Computed values

Formula	Symmetry	System	Theory	Remark	Result	experiment
monoclinic Ga₂Sb₂SeSTe₄	P2/m	-	HSE06+D3(BJ)	doubtful	D(E) averaged from about 0.2 eV below to about 0.2 eV above EF 0.308 states/eV per atom	-
Cu3Au-type Pt₃Sn	-	+2% (001) biaxial strain, out-of-plane dimension fixed	MS0	-	D(E) averaged from about 0.2 eV below to about 0.2 eV above EF 0.314 states/eV per atom; mean Fermi speed 3.243 10⁵ m/s; E(ε) − E(0) 19.27 meV/atom; average in-plane stress (tensile positive) 9.575 GPa	-
orthorhombic WAu₃	Pmmm	same cell size and shape as WPt₃	SG4	-	D(E) averaged from about 0.2 eV below to about 0.2 eV above EF 0.526 states/eV per atom; mean Fermi speed 4.654 10⁵ m/s	-
hexagonal BaHgSn	P6̄m2	-	LDA	-	D(E) averaged from about 0.2 eV below to about 0.2 eV above EF 0.479 states/eV per atom; mean Fermi speed 2.895 10⁵ m/s	-
trigonal TaCo₂P₂	P3̄m1	-	HSE	-	D(E) averaged from about 0.2 eV below to about 0.2 eV above EF 0.367 states/eV per atom; isotropic shear modulus μ (Hill approximation) 112.7 GPa; VRH Young's modulus 292.3 GPa; second-order elastic constant C11 372.1 GPa; second-order elastic constant C12 159.3 GPa; second-order elastic constant C13 180.6 GPa	-
hexagonal Ti₂HfC	P6₃/mmc	-	OFR2	-	D(E) averaged from about 0.2 eV below to about 0.2 eV above EF 0.639 states/eV per atom	-
L12 TiCo3	Pm-3m	-3.6% biaxial strain in the (111) plane, other dimensions held	GGA-PBEsol	-	D(E) averaged from about 0.2 eV below to about 0.2 eV above EF 1.284 states/eV per atom; mean Fermi speed 2.498 10⁵ m/s; spin polarization near EF -5.91 %; maximum site-projected spin moment 0.054 Bohr magnetons	-
tetragonal WMo₅Pt₂	P4̄m2	-	r²SCAN	doubtful	D(E) averaged from about 0.2 eV below to about 0.2 eV above EF 1.000 states/eV per atom	-
tetragonal Ca₂LaY	P4mm	-	GGA-PBEsol	-	D(E) averaged from about 0.2 eV below to about 0.2 eV above EF 1.343 states/eV per atom; mean Fermi speed 1.854 10⁵ m/s; isotropic shear modulus μ (Hill approximation) 13.32 GPa; VRH Young's modulus 33.86 GPa; second-order elastic constant C11 47.65 GPa; second-order elastic constant C12 5.63 GPa	-
BaRuAs	P4/nmm	+2% biaxial strain in the (001) plane	WC	doubtful: it relaxed to a cell whose proportions differ from the given one's by over 8%	D(E) averaged from about 0.2 eV below to about 0.2 eV above EF 0.751 states/eV per atom; E(ε) − E(0) 6.345 meV/atom; average in-plane stress (tensile positive) 1.709 GPa	-
GaGeAs	R-3m	on the lattice of GaGeSb	GGA-PBEsol	-	D(E) averaged from about 0.2 eV below to about 0.2 eV above EF 0.048 states/eV per atom	-
tetragonal Hf₂MoPd	P4/mmm	-	rev-vdW-DF2	-	D(E) averaged from about 0.2 eV below to about 0.2 eV above EF 0.666 states/eV per atom; mean Fermi speed 4.087 10⁵ m/s	-
tetragonal Ti₂Ni	I4/mmm	same cell size and shape as Ti₂Au	HSE	-	D(E) averaged from about 0.2 eV below to about 0.2 eV above EF 0.718 states/eV per atom; mean Fermi speed 4.126 10⁵ m/s	-
tetragonal NbRhCu	I4mm	-	AM05	-	D(E) averaged from about 0.2 eV below to about 0.2 eV above EF 0.931 states/eV per atom; mean Fermi speed 2.200 10⁵ m/s	-
TiRu2Ge	Fm-3m	+5.4% shear strain between [110] and [001]	rev-vdW-DF2	-	D(E) averaged from about 0.2 eV below to about 0.2 eV above EF 0.068 states/eV per atom; E(ε) − E(0) 14.27 meV/atom; shear component of the stress tensor 6.052 GPa	-
Zn2PS4	I-42m	-	mBEEF	-	D(E) averaged from about 0.2 eV below to about 0.2 eV above EF 0.483 states/eV per atom	-
trigonal MgScTi	P3m1	same cell size and shape as MgScZr	LDA	-	D(E) averaged from about 0.2 eV below to about 0.2 eV above EF 1.248 states/eV per atom; mean Fermi speed 1.402 10⁵ m/s	-
hexagonal HfTiSi	P6̄2m	-	GAM	-	D(E) averaged from about 0.2 eV below to about 0.2 eV above EF 0.409 states/eV per atom	-
CsCl-type FeV	-	-3% (001) biaxial strain, out-of-plane dimension fixed	GGA-PBEsol	-	D(E) averaged from about 0.2 eV below to about 0.2 eV above EF 1.375 states/eV per atom; mean Fermi speed 2.769 10⁵ m/s; spin polarization near EF 58.93 %; maximum site-projected spin moment 0.731 Bohr magnetons; average in-plane stress (tensile positive) -17.39 GPa	unstrained FeV (CsCl type, ordered, Pm-3m): ordered moment = 1.14 μB (for Fe, approximate, derived from sublattice moments of 80% ordered sample)
orthorhombic La₂Au₄Zn₂GaSn	C222	-	MS1	-	D(E) averaged from about 0.2 eV below to about 0.2 eV above EF 0.513 states/eV per atom	-
trigonal Zr₄Ge₂CN	P3̄m1	same cell size and shape as Zr₄Sn₂CN	WC	-	D(E) averaged from about 0.2 eV below to about 0.2 eV above EF 0.407 states/eV per atom	-
orthorhombic Hf₂WN	Immm	-	WC	-	D(E) averaged from about 0.2 eV below to about 0.2 eV above EF 0.571 states/eV per atom; mean Fermi speed 3.267 10⁵ m/s	-
trigonal Ti₃ZrC₂As₂	P3m1	same cell size and shape as Ti₃TaC₂As₂	TM	-	D(E) averaged from about 0.2 eV below to about 0.2 eV above EF 0.631 states/eV per atom	-
KSmSe2	R-3m	at 1.5 GPa	GGA-PBEsol	-	D(E) averaged from about 0.2 eV below to about 0.2 eV above EF 2.272 states/eV per atom; mean Fermi speed 0.531 10⁵ m/s; spin polarization near EF 99.99 %; maximum site-projected spin moment 5.294 Bohr magnetons	-
tetragonal Hf₂Pd	I4/mcm	-	r²SCAN	-	D(E) averaged from about 0.2 eV below to about 0.2 eV above EF 0.940 states/eV per atom; direction-averaged ωp 2.054 eV; basal-plane Drude plasma energy ħω_p 1.722 eV; c-axis unscreened plasma energy 2.594 eV; ρ0λ averaged over transport directions 31.08 10⁻¹⁶ Ω m²; ab-plane ρ × λ 38.98 10⁻¹⁶ Ω m²	-
Cr2O	P-3m1	on the lattice of V2O	r²SCAN	-	D(E) averaged from about 0.2 eV below to about 0.2 eV above EF 0.735 states/eV per atom; mean Fermi speed 2.669 10⁵ m/s; spin polarization near EF 63.36 %; maximum site-projected spin moment 1.995 Bohr magnetons	-
Co2NiCdN	P4/mmm	on the lattice of Co2NiZnN	SCAN	-	D(E) averaged from about 0.2 eV below to about 0.2 eV above EF 0.403 states/eV per atom; spin polarization near EF -59.79 %; maximum site-projected spin moment 1.384 Bohr magnetons	-
hexagonal Mg₂AgAl	P6₃/mmc	-	optB88-vdW	-	D(E) averaged from about 0.2 eV below to about 0.2 eV above EF 0.273 states/eV per atom	-
Sr3InO	Pm-3m	+2% biaxial strain in the (001) plane	HSE	-	D(E) averaged from about 0.2 eV below to about 0.2 eV above EF 0.593 states/eV per atom; E(ε) − E(0) 0.817 meV/atom; average in-plane stress (tensile positive) 0.245 GPa	-
tetragonal Ni₂CuSn	I4/mmm	-	LDA	-	D(E) averaged from about 0.2 eV below to about 0.2 eV above EF 0.577 states/eV per atom; mean Fermi speed 5.183 10⁵ m/s	-
hexagonal yttrium disilicide	P6/mmm	-	r²SCAN	-	D(E) averaged from about 0.2 eV below to about 0.2 eV above EF 0.553 states/eV per atom; mean Fermi speed 7.393 10⁵ m/s	-
trigonal TiZr₂MoN₄	P3m1	-	MS-B86bl	-	D(E) averaged from about 0.2 eV below to about 0.2 eV above EF 0.391 states/eV per atom; spin polarization near EF 1.58 %; maximum site-projected spin moment 0.482 Bohr magnetons	-